Computed values

orthorhombic CaSi (calcium monosilicide) (space group Cmcm), calcium vacancy (V(Ca))
functional: PBEsol
remark: the same calculation in r2SCAN missed its lab check on diffusion in compounds
E_f,eff (300 °C, stoichiometric composition): 1.57 eV

tetragonal W₅Si₃ (pentatungsten trisilicide) (space group I4/mcm), tungsten self-interstitial (Wᵢ)
functional: r2SCAN
remark: not checked against measurements; its lowest form is W on Si's site plus Si interstitial
E_f,eff (300 °C, stoichiometric composition): 5.26 eV
binding energy of the complex (W on Si's site and Si interstitial, isolated defects minus complex): 0.67 eV

cubic RuSi (ruthenium monosilicide) (space group Pm3̄m), Ru_Si-V_Si pair
functional: r2SCAN
remark: this method missed its lab check on diffusion in compounds; uses lower magnetic states in which it wasn't relaxed
E_f,eff (300 °C, stoichiometric composition): 4.99 eV

single Li vacancy on Al₃Li(111) (L12 structure, Al/Li termination), surface atoms displaced to the lowest-energy structure found in the as-cut cell
functional: r2SCAN
remark: not checked against measurements; its lowest form is Al vacancy plus Al on Li's site; this form of the face wouldn't be stable in equilibrium
effective formation energy E_f,eff at T = 300 °C, referenced to the stoichiometric bulk: 0.56 eV

Si vacancy on Si-terminated A15 Mo3Si(111), most stable termination, unreconstructed
functional: RPBE
remark: not checked against measurements; this ideal face wouldn't be stable in equilibrium
effective formation energy E_f,eff at T = 300 °C, referenced to the stoichiometric bulk: 1.27 eV

the Ti vacancy on Si-terminated FeB-type TiSi(100), ideal cut, lowest-energy termination
functional: PBEsol
remark: not checked against measurements; its lowest form is Si vacancy plus Ti vacancy plus Si adatom; a lower form of the defect may exist; uses lower magnetic states in which it wasn't relaxed; this ideal face wouldn't be stable in equilibrium
effective formation energy E_f,eff at T = 300 °C, referenced to the stoichiometric bulk: 1.02 eV

orthorhombic ruthenium silicide Ru₂Si (space group Pnma), Ru_Si-V_Si pair
functional: r2SCAN
remark: this method missed its lab check on diffusion in compounds; its lowest form is Ru vacancy plus 2 × Ru on Si's site
E_f,eff (300 °C, stoichiometric composition): 3.14 eV

rhombohedral CaSi₂ (calcium disilicide) (space group R3̄m), silicon self-interstitial (Siᵢ)
functional: r2SCAN
remark: not checked against measurements
E_f,eff (300 °C, stoichiometric composition): 2.41 eV

orthorhombic PdSi (palladium monosilicide) (space group Pnma), Pd_Si-V_Si pair
functional: RPBE
remark: the same calculation in r2SCAN missed its lab check on diffusion in compounds
E_f,eff (300 °C, stoichiometric composition): 2.50 eV

Sc adatom on Al-terminated L12 Al3Sc(210), most stable termination, unreconstructed
functional: PBEsol
remark: not checked against measurements; uses lower magnetic states in which it wasn't relaxed; this ideal face wouldn't be stable in equilibrium
effective formation energy E_f,eff at T = 300 °C, referenced to the stoichiometric bulk: 0.01 eV

V_Al on the Al-terminated D0_22 Al₃V(001) surface, most stable termination, unreconstructed
functional: PBEsol
remark: not checked against measurements; this ideal face wouldn't be stable in equilibrium
effective formation energy E_f,eff at T = 300 °C, referenced to the stoichiometric bulk: -0.16 eV

cubic RhSi (rhodium monosilicide) (space group P2₁3), rhodium self-interstitial (Rhᵢ)
functional: PBEsol
remark: not checked against measurements
E_f,eff (300 °C, stoichiometric composition): 4.26 eV

surface V_Si on Ti₅Si₃(101̄0) (Mn₅Si₃ prototype, Si/Ti termination), most stable termination, unreconstructed
functional: PBEsol
remark: not checked against measurements; uses lower magnetic states in which it wasn't relaxed
effective formation energy E_f,eff at T = 300 °C, referenced to the stoichiometric bulk: 0.57 eV

hexagonal VSi₂ (vanadium disilicide) (space group P6₂22), vanadium self-interstitial
functional: RPBE
remark: not checked against measurements
E_f,eff (300 °C, stoichiometric composition): 5.33 eV

cubic intermetallic Zr₃Al (space group Pm3̄m), aluminum self-interstitial (Alᵢ)
functional: r2SCAN
remark: not checked against measurements
E_f,eff (300 °C, stoichiometric composition): 3.84 eV

Al vacancy on Al-terminated θ-CuAl2(211), most stable termination, unreconstructed
functional: RPBE
remark: not checked against measurements; this ideal face wouldn't be stable in equilibrium
effective formation energy E_f,eff at T = 300 °C, referenced to the stoichiometric bulk: 0.35 eV

Si adatom on the C40 TaSi₂(112̄0) slab ending in a mixed Si–Ta layer, most stable termination, unreconstructed
functional: PBEsol
remark: not checked against measurements; this ideal face wouldn't be stable in equilibrium
effective formation energy E_f,eff at T = 300 °C, referenced to the stoichiometric bulk: -0.33 eV

the Au vacancy on Al-terminated fluorite AuAl2(111), ideal cut, lowest-energy termination
functional: PBEsol
remark: not checked against measurements; its lowest form is Al vacancy plus Al on Au's site; this ideal face wouldn't be stable in equilibrium
effective formation energy E_f,eff at T = 300 °C, referenced to the stoichiometric bulk: 1.12 eV

tetragonal intermetallic Ru₂Al₃ (space group I4/mmm), ruthenium vacancy (V(Ru))
functional: PBEsol
remark: the same calculation in r2SCAN missed its lab check on diffusion in compounds; uses lower magnetic states in which it wasn't relaxed
E_f,eff (300 °C, stoichiometric composition): 2.03 eV

Ni-site vacancy at the Al-terminated surface of the CsCl-type NiAl(111) slab, most stable termination, unreconstructed
functional: r2SCAN
remark: not checked against measurements; this ideal face wouldn't be stable in equilibrium
effective formation energy E_f,eff at T = 300 °C, referenced to the stoichiometric bulk: 1.08 eV

the Y adatom on Al/Y-terminated D019 Al3Y(10-10), ideal cut, lowest-energy termination
functional: r2SCAN
remark: not checked against measurements; uses lower magnetic states in which it wasn't relaxed
effective formation energy E_f,eff at T = 300 °C, referenced to the stoichiometric bulk: 1.71 eV

Al5W (space group P6322), interstitial W
functional: r2SCAN
remark: not checked against measurements; its lowest form is W on Al's site plus Al interstitial; may depend on the cell's size
E_f,eff (300 °C, stoichiometric composition): 6.25 eV
binding energy of the complex (W on Al's site and Al interstitial, isolated defects minus complex): 0.25 eV

Si vacancy on Pt-terminated I4/mmm Pt2Si(101), most stable termination, unreconstructed
functional: PBEsol
remark: not checked against measurements; this ideal face wouldn't be stable in equilibrium
effective formation energy E_f,eff at T = 300 °C, referenced to the stoichiometric bulk: 1.96 eV

Ni vacancy on Al/Ni-terminated D513 Ni2Al3(11-20), unreconstructed surface
functional: r2SCAN
remark: not checked against measurements; this ideal face wouldn't be stable in equilibrium
effective formation energy E_f,eff at T = 300 °C, referenced to the stoichiometric bulk: 0.25 eV

cubic intermetallic Al₃Lu (space group Pm3̄m), lutetium self-interstitial (Luᵢ)
functional: r2SCAN
remark: not checked against measurements; its lowest form is Lu on Al's site plus Al interstitial
E_f,eff (300 °C, stoichiometric composition): 3.73 eV
binding energy of the complex (Lu on Al's site and Al interstitial, isolated defects minus complex): 0.53 eV

orthorhombic IrSi (iridium monosilicide) (space group Pnma), iridium self-interstitial (Irᵢ)
functional: r2SCAN
remark: not checked against measurements; the perfect crystal would probably distort at 0 K; the crystal distorts easily, so it may depend on the cell; may not be converged with the cell's size
E_f,eff (300 °C, stoichiometric composition): 1.98 eV

Al3Zr (space group I4/mmm), interstitial Zr, D023 structure
functional: RPBE
remark: not checked against measurements; its lowest form is Zr on Al's site plus Al interstitial
E_f,eff (300 °C, stoichiometric composition): 3.45 eV
binding energy of the complex (Zr on Al's site and Al interstitial, isolated defects minus complex): 0.19 eV

Al2Sc (space group Fd-3m), Sc on Al's site paired with one Al vacancy
functional: RPBE
remark: the same calculation in r2SCAN missed its lab check on diffusion in compounds
E_f,eff (300 °C, stoichiometric composition): 2.40 eV

Al2Y (space group Fd-3m), interstitial Y
functional: r2SCAN
remark: not checked against measurements; its lowest form is Y on Al's site plus Al interstitial
E_f,eff (300 °C, stoichiometric composition): 5.09 eV
binding energy of the complex (Y on Al's site and Al interstitial, isolated defects minus complex): 0.88 eV

the Si adatom on Si-terminated fluorite NiSi2(111), ideal cut, lowest-energy termination
functional: PBEsol
remark: not checked against measurements; which defect holds an off-stoichiometry is unsure; this ideal face wouldn't be stable in equilibrium
effective formation energy E_f,eff at T = 300 °C, referenced to the stoichiometric bulk: -0.17 eV

orthorhombic ScSi (scandium monosilicide) (space group Cmcm), Sc_Si-V_Si pair
functional: PBEsol
remark: the same calculation in r2SCAN missed its lab check on diffusion in compounds
E_f,eff (300 °C, stoichiometric composition): 5.19 eV

orthorhombic Ni₂Si (dinickel silicide) (space group Pnma), V_Ni–V_Si complex
functional: RPBE
remark: the same calculation in r2SCAN missed its lab check on diffusion in compounds
E_f,eff (300 °C, stoichiometric composition): 1.59 eV